| Compound | Symmetry | Theory | States at Fermi level with spin-orbit coupling [per eV per atom] |
|---|---|---|---|
| PdAu4Zn3 | I4/mmm, #139 | DFT (r2SCAN) | 0.26 |